optB88-vdW//r²SCAN+rVV10 gives the reaction HfCp(NMe2)3 → C11H22HfN3* + H* (by C-H scission; HfCp(NMe2)3 = (cyclopentadienyl)tris(dimethylamido)hafnium) at a full inhibitor layer of 1-hexyne (bound by BuCCH → C6H9* + ½ H2; 5.4 per nm²) on clean tungsten (110) surface (1.48 nm² of surface per supercell) (remark: not checked against measurements; from a constrained structure, not a true saddle) a saddle-point energy relative to the isolated reactants of 4.66 eV, a reaction barrier from the adsorbed state of 5.49 eV and a change in transition-state energy due to the inhibitor (inhibited − uninhibited, most favorable site on each) of 7.18 eV.
r²SCAN+rVV10 gives a freestanding (011)-oriented monoclinic ZrO₂ (P21/c) thin film with a thickness of 8 cation layers (F substituted for O at 2 F per O, 3 O replaced per 38 Å² on each face) (remark: not checked against measurements) an average metal–oxygen bond distance for surface O bonded to 3 cations of 2.09 Å and an average Bader charge of surface O_3c of -1.30 e.
PBE0-D3(BJ) gives gaseous [AlCl2(SH)]2 a permanent dipole moment of 1.71 D, a HOMO energy level of -9.14 eV, a calculated ε_LUMO − ε_HOMO of 7.88 eV, a zero-point vibrational energy of 74.7 kJ/mol, a S⦵(298 K) of 472 J/(mol K) and a wavenumber of the strongest IR-active mode in the harmonic approximation of 469 1/cm.
scalar-relativistic PBE0 gives an isolated pair of neutral Ba and Au atoms (lowest electronic state found, relative to the separate atoms) (remark: not checked against measurements) a V(r = 0.9 Å) of 563.4 eV, a V(r = 1 Å) of 352.4 eV, a V(r = 1.1 Å) of 222.1 eV, a V(r = 1.2 Å) of 141.5 eV, a V(r = 1.3 Å) of 91.09 eV and a V(r = 1.4 Å) of 58.95 eV.
HSE06 on r²SCAN geometries gives an O atom (bonded to 1 In, 1 Ga and 1 Zn; 3.59 Å from the defect) at interstitial H (charge -1; as H on metal; nearest metals In at 1.7 Å, In at 3.0 Å, Ga at 3.2 Å, In at 3.3 Å and Zn at 3.6 Å) in a-InGaZnO₄ at a low density of 4.75 g/cm³ (remark: such values missed their lab check; a learned potential made the glass; usually not the lowest form at this charge) a C_Q (e²qQ/h) of ¹⁷O of -5.22 MHz.
rev-vdW-DF2 predicts that Ge-substituted Al₃Ta(110) (Al-terminated, one Al → Ge, site depth 5.3 Å) (remark: this method missed its lab check on pure metals) has an energy to replace one aluminum atom with germanium using the elemental solids as reservoirs of 0.51 eV.
PBEsol predicts that the Σ49 (9-14)[11-2] symmetric tilt grain boundary in fcc Ir (remark: the same calculation in r2SCAN missed its lab check) has a GBE (grain boundary energy) of 2.100 J/m².
rev-vdW-DF2//r²SCAN+rVV10 predicts that the reaction [C4H10O3P]* + Mo(cht)(CO)3 → [C4H10O3P]Mo(cht)(CO)2* + CO (Mo(cht)(CO)3 = tricarbonyl(cycloheptatriene)molybdenum) at a full inhibitor layer of butylphosphonic acid (bound by BuPO3H2 → PC4H10O3* + ½ H2; 5.9 per nm²) on bare Mo(110) (1.54 nm² cell) (remark: not checked against measurements; from a constrained structure, not a true saddle) has a saddle-point energy relative to the isolated reactants of 6.87 eV and a reaction barrier from the adsorbed state of 7.30 eV.
a collision-limit estimate on ωB97M-V//PBE0-D3(BJ) with Lindemann falloff gives the gas-phase reaction CH3CHCHCCH → CH2CHCHCCH + H (remark: not checked against measurements) a log10 of the upper-bound first-order rate constant (s⁻¹) at 300 °C under 100 Pa of N₂ of -15.0.
B2GP-PLYP-D3(BJ)//ωB97X-D3(BJ) gives the Ga(PH₃) + Cl⁺ + 2e⁻ channel in the electron ionization of gas-phase GaCl(PH₃) (remark: not checked against measurements) a thermodynamic threshold (T = 0 K) of 17.55 eV.
LDA on PBEsol geometries gives randomly distributed N interstitials in RhAl (rhodium aluminide) (space group #221) (6.1 for every 100 atomic sites of the perfect crystal) (remark: a cell changed shape, which a film might not allow; not fully relaxed) a density of states at the Fermi level of 0.33 states/(eV atom).
optB88-vdW//rev-vdW-DF2 gives CHOH* → CH* + OH* on TiSi₂(021) (C49, Si-term., a < c < b) (remark: not checked against measurements) an energy change of the surface reaction, each species adsorbed on its own of -2.16 eV.
rev-vdW-DF2//r²SCAN+rVV10 predicts that the initially bare bixbyite In₂O₃(111) surface after replacement of 1.7 O/nm² with Br (2 Br per O replaced) (periodic surface cell, 1.78 nm² in area) has a modification-induced vacuum level shift, measured against the potential deep inside the slab of 0.41 eV.
PBEsol on HSE06 geometries predicts that the model's 83 C atoms bonded to four Si in the 4H-SiC in a stack of SiO₂ on the basal planes of 4H-SiC (remark: atoms' shifts narrowly missed their lab check; one small model of the interface) has a mean initial-state C 1s binding-energy shift (relative to the mean line inside the 4H-SiC) of -0.01 eV, a lowest initial-state C 1s binding-energy shift (relative to the mean line inside the 4H-SiC) of -1.46 eV and a highest initial-state C 1s binding-energy shift (relative to the mean line inside the 4H-SiC) of 0.46 eV.
DD-PBE0 on HSE06 geometries predicts that a hafnium substitutional on aluminum in corundum (aluminium oxide) (charge 0, spin 1/2, about C3 symmetry, nucleus: Al with 6 O at 1.82 to 1.99 Å, 2.91 Å from the atom with the most spin, mean of 3 alike) has a spin density integrated over the atom's Voronoi cell of 0.003 electrons.
r²SCAN on r²SCAN+rVV10 geometries predicts that the reaction Si-CH3 + HCl → Si-Cl + CH4 of one molecule with one Si-CH3 bond in porous methylated silica glass (SiCOH) containing two CH3 groups per three Si (modeled by Si₂₇C₁₈O₄₅H₅₄) (for the bond with the lowest-lying transition state identified) (remark: barely checked against measurements; the glass is a bond-switching model; probably about 0.2 eV too low, to judge by coupled cluster on molecules) has an activation energy relative to the molecule's lowest-energy state next to the bond of 1.85 eV.